compound	symmetry	theory	result
Co₂Ga₃	P3̄m1	r2SCAN meta-GGA	field gradient Vzz (Co) 0.43 ×10²¹ V/m²; field gradient's asymmetry (Co) 0.00; quadrupole coupling size (Co) 4.34 MHz; highest NQR line (Co) 0.930 MHz
La₂Ni₄AlSn₃	P4̄m2	r2SCAN meta-GGA	computed band gap 0.00 eV
CrV₂Te₄	Cm	r2SCAN meta-GGA	resistivity times mean free path along worst axis 142 ×10⁻¹⁶ Ω m²; spin polarisation of current 72 %
ThCoGa	P-62m	r2SCAN meta-GGA	states at the Fermi level 0.66 per eV per atom